Within r2SCAN meta-GGA, Ba2ZnSn2 (space group C2/m) is found to have an electrons per atom (filled shells, Ba 5p) of 6.0, a band centre from the Fermi level (filled shells, Ba 5p) of -14.19 eV, an electrons per atom (filled shells, Zn 3d) of 10, a band centre from the Fermi level (filled shells, Zn 3d) of -7.72 eV, an electrons per atom (filled shells, Sn 5s) of 1.7 and a band centre from the Fermi level (filled shells, Sn 5s) of -7.26 eV. Sb4O5Cl2 (space group P21/c) was studied in r2SCAN+rVV10, where its electrons per atom (filled shells, Sb 5s) equals 1.6, its band centre from the valence band top (filled shells, Sb 5s) equals -6.48 eV, its electrons per atom (filled shells, Sb 5p) equals 1.5, its band centre from the valence band top (filled shells, Sb 5p) equals -4.07 eV, its electrons per atom (filled shells, O 2p) equals 5.0 and its band centre from the valence band top (filled shells, O 2p) equals -3.85 eV. FrHS2O6F2 (space group C2/c) was studied in r2SCAN meta-GGA, where its electrons per atom (filled shells, H 1s) equals 0.4, its band centre from the valence band top (filled shells, H 1s) equals -8.75 eV, its electrons per atom (filled shells, S 3p) equals 1.3, its band centre from the valence band top (filled shells, S 3p) equals -5.94 eV, its electrons per atom (filled shells, O 2p) equals 4.8 and its band centre from the valence band top (filled shells, O 2p) equals -2.55 eV. Within r2SCAN+rVV10, C22H14Br2N2 (space group Pnc2) is found to have an electrons per atom (filled shells, Br 4p) of 5.0 and a band centre from the valence band top (filled shells, Br 4p) of -2.36 eV. RaSrP6 (space group Cm) was studied in r2SCAN meta-GGA, where its electrons per atom (filled shells, P 3p) equals 3.8 and its band centre from the valence band top (filled shells, P 3p) equals -4.18 eV. Within r2SCAN meta-GGA, Ca2Ir2Ge2C (space group C2/m) is found to have an electrons per atom (filled shells, C 2p) of 3.3 and a band centre from the Fermi level (filled shells, C 2p) of -5.19 eV. Within r2SCAN+rVV10, CsPrS2 (space group R-3m) is found to have an electrons per atom (filled shells, Cs 5p) of 6.0, a band centre from the valence band top (filled shells, Cs 5p) of -7.71 eV, an electrons per atom (filled shells, Pr 5d) of 1.7, an electrons per atom (filled shells, S 3p) of 4.9 and a band centre from the valence band top (filled shells, S 3p) of -1.13 eV. Within r2SCAN meta-GGA, GdRuCu (space group Imma) is found to have an electrons per atom (filled shells, Cu 3d) of 9.7 and a band centre from the Fermi level (filled shells, Cu 3d) of -3.30 eV.